Calculated properties

Formula	Space group	Case	Functional	Result	experiment
rutile-type nickel(II) fluoride	-	-1.6% isotropic strain within the (001) plane	r2SCAN	mh* (harmonic average over directions) 5.849 mₑ; largest local magnetic moment (spin contribution) 1.698 μB; strain energy 3.317 meV/atom; direction-averaged in-plane stress σip (positive for tension) -3.061 GPa	unstrained NiF2 (rutile, P42/mnm): ordered moment = 2 μB (for Ni)
Zn5Cd3S5Se3	Cm	+1.6% axial strain along [010] at fixed cross-section	PBE	mh* (harmonic average over directions) 0.342 mₑ; strain energy 1.341 meV/atom; σ_uniaxial (tensile > 0) 1.367 GPa	-
indium gallium aluminum phosphide In2GaAl2P5	Cm	-	AM05	mh* (harmonic average over directions) 0.246 mₑ	-
ordered MgS0.625Se0.375	P3m1	-	PBE+D3(BJ)	mh* (harmonic average over directions) 0.758 mₑ	-